First-principles data

At the PBEsol level, tetragonal SrPbBaBN3 (I4/mmm) (remark: doubtful: the cell and its end members may not have kept one structure) shows a formation energy referenced to the P4/mmm phases of Sr2BaBN3 and Pb2BaBN3 of -31.69 meV per atom.